Computed values

formula	method	result
O/Fe(110) at -3% strain	the mean of r2SCAN and BEEF-vdW	O adsorption energy at 1/4 ML -3.34 eV; O adsorption energy from 1/4 to 1/2 ML -1.96 eV; O adsorption energy from 1/2 to 1 ML -1.12 eV; change in work function at 1/4 ML 0.27 eV; upright O vibration at 1/4 ML 474 cm⁻¹; energy of swapping the top two layers under oxygen 0.00 eV/atom
O adsorbed on monolayer Fe on Cu(111)	BEEF-vdW (Quantum ESPRESSO)	O adsorption energy at 1/4 ML -3.23 eV; O adsorption energy from 1/4 to 1/2 ML -2.51 eV; O adsorption energy from 1/2 to 1 ML -1.85 eV; change in work function at 1/4 ML 0.44 eV
oxygen on Os(0001)	the mean of r2SCAN and BEEF-vdW	O adsorption energy at 1/4 ML -2.55 eV; O adsorption energy from 1/4 to 1/2 ML -2.06 eV; O adsorption energy from 1/2 to 1 ML -1.43 eV; change in work function at 1/4 ML 0.01 eV; upright O vibration at 1/4 ML 507 cm⁻¹; energy of swapping the top two layers under oxygen 0.00 eV/atom
a Σ9(221) grain boundary in Cu with S for its roomy atom, in a 2-fold cell	r2SCAN (VASP, on a learned potential's structure, coarse mesh)	segregation energy per defect -0.553 eV